DFT results

1. a-InGaZnO4 (cooling rate 270 K/ps), Zn atom (bonded to 3 O; to 4 O without the defect; 2.43 Å from the defect) at an O vacancy holding one H (charge -1; as H on metal; the missing O was bonded to 1 In, 1 Ga and 2 Zn; nearest metals Ga at 1.9 Å, Zn at 2.4 Å, Zn at 2.5 Å, In at 2.9 Å and Ga at 3.4 Å): r²SCAN (remark: such values missed their lab check; a learned potential made the glass; it may ionize in a larger cell; metals trap two of the electrons, and in HSE06 such forms are almost never as stable as charge +1) ⁶⁷Zn quadrupole coupling constant (C_Q) 59.1 MHz, asymmetry parameter of the nuclear quadrupole interaction 0.23
2. α-Al2O3 (R-3c), Gd on Al's site, neutral, 1e20 defects/cm³: PBEsol (partly with r²SCAN force constants) + T-matrix and Boltzmann transport (remark: the same calculation in r2SCAN missed its lab check) mean phonon scattering rate at 2 THz due solely to defect-induced IFC changes 0.87 ns⁻¹, mean phonon scattering rate at 3 THz due solely to defect-induced IFC changes 5.4 ns⁻¹, mean phonon scattering rate at 4 THz due solely to defect-induced IFC changes 26 ns⁻¹, mean phonon scattering rate at 6 THz due solely to defect-induced IFC changes 180 ns⁻¹, mean phonon scattering rate at 8 THz due solely to defect-induced IFC changes 160 ns⁻¹, mean phonon scattering rate at 12 THz due solely to defect-induced IFC changes 160 ns⁻¹
3. •C≡Si3 defect near the interface of SiO2 on polar-face 4H-SiC in model 2, 0.8 Å into the 4H-SiC from interface 2, the C face, (000-1), of 4H-SiC against SiO2, total charge 0, reaction: C• + H2 → C-H + H: RPBE (remark: one path at one site in one model; the same calculation in HSE06 missed its lab check) Ea,fwd 0.99 eV, reverse reaction barrier 0.75 eV, total-energy change from initial to final state 0.24 eV
4. isolated N atom on pristine W2N(001) (tetragonal, prototype β-Mo2N): rev-vdW-DF2 (remark: the surface is metastable, as it has a lower form) nearest W neighbor distance in the transition-state geometry of the most favorable hop 1.74 Å, zTS − z_top(clean) for the lowest-barrier hop 1.60 Å, net Bader charge at the saddle point of the lowest-energy hopping path -0.97 e, magnitude of the adatom's Hirshfeld spin moment at the transition state of the lowest-barrier hop 0.00 Bohr magnetons
5. planar-constrained hexagonal h-AlN with 8.33% of the cations replaced by Zn and 8.33% by Si, clamped to the wurtzite phase's (0001) plane at +3% biaxial strain, one quasi-random Al40Zn4Si4N48 cell: HSE06 on r²SCAN+rVV10 geometries (remark: this method missed its lab check) theoretical energy gap (counting any defect levels) 4.42 eV
6. gas-phase reaction In(OiPr)3 → InH(OiPr)2 + Me2CO: ωB97M-V//PBE0-D3(BJ) (remark: not checked against measurements) Δ‡H at 298 K (one step) 118.8 kJ mol⁻¹, ΔG‡ (298 K, 1 bar), one step 115 kJ mol⁻¹, ΔG‡ (500 K, 1 bar), one step 112 kJ mol⁻¹, ΔG‡ (700 K, 1 bar), one step 107 kJ mol⁻¹
7. a 3-atom Rh cluster on Ir(111), unreacted with the surface: RPBE (remark: the same calculation in r2SCAN+rVV10 missed its lab check) energy of the heaped or upright form less the flat-lying form 1.64 eV
8. bare TiN (100) substrate, N atom (bonded to 2 C and Si, and to Ti of the surface; one of 2 alike) of intact adsorbed SiMe2(NMe2)2, coverage 0.86 per nm²: r²SCAN ΔSCF on r²SCAN+rVV10 geometries (remark: not checked against measurements; the hole is probably overscreened in this small cell) vacuum-referenced N 1s binding-energy shift (work function of the adsorbate-free surface added) vs. gas-phase SiMe2(NMe2)2 (N bonded to 2 C and Si) -0.09 eV, final-state (screening) part of the N 1s shift (relative to N bonded to 2 C and Si in gaseous SiMe2(NMe2)2, after adding the adsorbate-free surface's work function) -1.94 eV
9. Co (P63/mmc), randomly placed P atoms on Co sites, 6.2 per 100 lattice sites, begun with parallel moments: PBEsol density ρ 9.27 g/cc, volume change relative to the perfect crystal with the same number of lattice sites (uncertainty at least 0.5 percentage points) -0.5 %
10. a-In–Ga–Zn–O with cation ratio In:Ga:Zn = 1:1:4, O atom (bonded to 1 In and 3 Zn at 1.99 to 2.37 Å), defect-free, quenched sample 4: LAK on r²SCAN geometries (remark: such values missed their lab check; a learned potential made the glass) ¹⁷O NMR quadrupolar coupling parameter C_Q -2.72 MHz
11. hydroxylated anatase TiO2(001), with 4.7 terminal OH per nm², after adsorbing 4.7 HF per nm², reaction HF(g) → HF(surface, split or whole), 1.28 nm² cell: rev-vdW-DF2//r²SCAN+rVV10 (remark: not checked against measurements; a rebuilt layer, which a real surface needn't reach) coverage-averaged reaction energy, 0 → this coverage -1.12 eV, incremental reaction energy, averaged from 3.1 per nm² up to this coverage -1.10 eV
12. AlSb (F-43m), Ni on Al's site: HSE06 nearest-neighbour distance dNN of Ni (neighbour: Sb), charge 0 2.56 Å, displacement of Ni from the lattice site in charge state 0 0.13 Å, nearest-neighbour distance dNN of Ni (neighbour: Sb), charge -1 2.56 Å, displacement of Ni from the lattice site in charge state -1 0.11 Å, nearest-neighbour distance dNN of Ni (neighbour: Sb), charge -2 2.52 Å, displacement of Ni from the lattice site in charge state -2 0.04 Å
13. adsorbate-free AlN(10-10), reaction Al(CH3)3(g) → Al(CH3)2* + CH3* (dissociative adsorption; Al(CH3)2 goes to the N atom and CH3 to the Al atom) at two bonded surface atoms (bare Al and bare N), 1.23 nm² cell: HSE06-D3(BJ)//r²SCAN+rVV10 (remark: r2SCAN+rVV10 missed its lab check on barriers) Ea from the adsorbed state 0.07 eV, ETS relative to separated reactants -3.17 eV, activation energy of the reverse reaction 0.17 eV
14. GaAs (F-43m), C on As's site at the Ga core of the 90° Shockley partial, Burgers vector 1/6⟨112⟩, line along ⟨110⟩, glide plane (111), core structure: glide set, with the double-period reconstruction, one defect per 16.0 Å of line: HSE06 on r²SCAN geometries (remark: the same calculation in r2SCAN missed its lab check in Si; the core shifts or is rebuilt, so it depends on the defects' spacing; includes the potential of a charged line, which depends on the cell) segregation energy to the dislocation with EF at VBM + 0.45 eV, sign chosen so that positive means attraction 0.85 eV, segregation energy to the dislocation with EF at VBM + 1.19 eV, sign chosen so that positive means attraction -0.01 eV
15. Rh (#225), surface step with line direction [011] on the (100) plane, unreconstructed, one layer high: r²SCAN+rVV10 on rescaled PBEsol geometries (remark: not checked against measurements; not resolved from the numerical error) step-step repulsion strength A (energy per length A/w² at step spacing w) 159 meV Å
16. gaseous GeCl2(NMe2)2⁺, doublet, cation of: dichlorobis(dimethylamino)germane: ωB97X-D3(BJ) Ge–Cl interatomic distance (central atom to ligand) 2.100 Å, min. Ge-N distance (centre to ligand) 1.764 Å, longest Ge–N distance from the central atom to a ligand 1.969 Å, Cl–Ge–Cl angle 114 °, smallest Cl–Ge–N valence angle 99 °, maximum Cl-Ge-N angle 116 °